First-principles data

Calculations on the (001) surface of Sc3SeS2 in Immm (11.1 Å film) with r2SCAN meta-GGA yield a surface energy of 1.25 J/m2.

With GGA-PBEsol, we obtain for Cs2BaI4 in C2/m a mean electron effective mass of 0.61 m_e.